DFT results

Within r2SCAN, LaSi on Si(001), with segregated Li is found to have an interfacial energy γ of 0.38 J/m^2.
Within r2SCAN+rVV10 with HSE06 band edges, Gd₃GaO₆(110) (Cmc2₁) covered by Al(111) (Fm-3m) (remark: this method failed a lab check: a barrier's change between two metals on one substrate; 4f levels left out) is found to have an n-type SBH of 1.13 eV and a p-type SBH of 4.20 eV.
a HfZrO₄(001) (P-1) [baddeleyite (001)]/CdSe(11-20) (P6₃mc) stack was studied in r2SCAN+rVV10 with HSE06 band edges, where its VBO (HfZrO₄ relative to CdSe) equals -2.12 eV and its CBO (HfZrO₄ relative to CdSe) equals 1.79 eV.
Within r2SCAN+rVV10, Sc(0001) on W2C(111) (ζ-Fe2N structure) (remark: this method failed its lab check) is found to have a work of separation (WoS) of 3.94 J/m^2, an effective work of adhesion min(W_sep, 2γ_metal) of 3.00 J/m^2 and an equilibrium contact angle of 0 degrees.
Within r2SCAN+rVV10, a film of Ti₃O(10-10) (P-31c) on Mo₅Ge₃(100) (I4/mcm) is found to have a work of interfacial separation of 3.44 J/m^2, a d_min (film–substrate) of 2.53 Å and a contact potential difference of -0.88 eV.
Within r2SCAN+rVV10, a film of HgCdTe₂(100) (P-4m2) [zincblende (110)] on AgI(110) (F-43m), coincidence cell 2 is found to have a work of separation (WoS) of 0.55 J/m^2, a closest approach of atoms across the junction of 2.71 Å and a dipole at the interface of -0.47 eV.
Within r2SCAN+rVV10, a film of CuAl₂(110) (I4/mcm) on Ni₂In₃(01-11) (P-3m1) is found to have a work of interfacial separation of 1.96 J/m^2, a d_min (film–substrate) of 2.35 Å and a contact potential difference of 0.25 eV.
Within r2SCAN+rVV10 with HSE06 band edges, a SeO₂(100) (P4₂/mbc)/SrCaSi(001) (Pnma) stack is found to have a VBO (SeO₂ relative to SrCaSi) of -2.53 eV and a CBO (SeO₂ relative to SrCaSi) of 1.64 eV.
Within r2SCAN+rVV10, a film of Co₂FeAl(110) (Fm-3m) on SiB₃(110) (Imma) (remark: this method failed a lab check: work of separation) is found to have a work of interfacial separation of 3.08 J/m^2.
a film of CuGa₂ on SiGe(110) was studied in r2SCAN, where its interfacial energy γ equals 0.74 J/m^2.
Si_Ge at the NiGe(010)/Ge(001) interface (1.55×10¹⁴ cm⁻²) was studied in HSE06 (remark: an idealized interface; the same calculation in r2SCAN failed its lab check), where its Schottky barrier height for electrons equals 0.64 eV and its valence-band Schottky barrier equals 0.11 eV.
a film of IrO₂ on c-BN(001) was studied in r2SCAN, where its interfacial energy γ equals -1.37 J/m^2.